1. Zr$_6$AgIn$_5$ in Cmmm: r²SCAN ε″ (interband, 0.5 eV) 57, ε″ (interband, 0.75 eV) 33, ε″ (interband, 1 eV) 27, ε″ (interband, 1.25 eV) 19, ε″ (interband, 1.5 eV) 17, ε″ (interband, 2 eV) 14
2. BaMo$_6$Te$_8$ in R$\bar{3}$: r2SCAN+rVV10 ε″ (interband, 0.5 eV) 13, ε″ (interband, 0.75 eV) 6.5, ε″ (interband, 1 eV) 8.8, ε″ (interband, 1.25 eV) 4.9, ε″ (interband, 1.5 eV) 5.2, ε″ (interband, 2 eV) 8.1